Calculated properties

PBEsol gives ordered Cd₀.₅Zn₀.₅Te (P4̄m2) a volume of 30.7 Å^3/atom.
HSE06 gives ordered In₀.₅Ga₀.₅As (P3m1) a calculated minimum direct band gap of 0.161 eV. When In0.5Ga0.5As (alloy, F-43m) is measured, the band gap is 0.81 eV.
LDA gives LiBiO3 (R3c) a formation energy per atom of -1.54 eV atom⁻¹.
r2SCAN gives anatase-type SnO₂ a formation energy per atom of -1.81 eV atom⁻¹. As measured, SnO2 (P42/mnm) has a formation enthalpy of -580.8 kJ/mol (298 K, combustion calorimetry).
LDA gives Hf3ZrS5Se3 (Pm) a volume of 21.5 Å^3/atom.
GLLB-SC gives ZrWO₅ (Pm) ((001) biaxial strain, ε∥ = +2%, ε⊥ = 0) (remark: doubtful) a CBM effective mass of 0.85 m0.
PBE0@PBE predicts that InAlPAs (R3m) (-0.5% (0001) biaxial strain) has a calculated electronic band gap of 2.15 eV.
rSCAN gives KAlGeO₄ (P31c) (same cell size and shape as KAlSiO₄) (remark: doubtful) an orientationally averaged effective hole mass (harmonic average) of 2.224 m0.